First-principles data

Crystal & Symmetry & System & Theory & Remark & E_ads(dissociated H2S, adjacent fragments, r2SCAN) [eV] \\
\hline
PdGeSb & Pbca & (0 0 1) surface & r2SCAN & on (001), S next to Ge and Pd, H to Pd & -0.70 \\
TiWNi6 & P-6m2 & (0001) surface & r2SCAN & on the WNi3 side of (0001), next to Ni and W & -2.02 \\
Pd2PtP & Pnma & (0 1 1) surface & r2SCAN & on (011), S next to Pd, H to Pd and Pt & -1.26 \\
tetragonal NiZn & - & (1 0 1) surface & r2SCAN & on (101), next to Ni & -1.53 \\